Task: estimate the RPBE ΔSCF on r2SCAN+rVV10 geometries result for a surface Pd atom (bonded to H and 9 Pd; level with the adsorbate-free surface's top heavy atom; one of 3 alike) beside the adsorbed product of the step NH3 → NH2* + H* (NH3 dissociates at a bond to H) on clean Pd(111) (coverage 0.95 × 10¹⁴ cm⁻²) (remark: the product may have lower forms).
Answer: binding energy of the Pd 3d5/2 photoemission line (zero at the Fermi level, calibrated using one measured line) 335.02 eV and palladium 3d5/2 core-electron binding energy shift (ΔCEBE) from the same level in the substrate -0.06 eV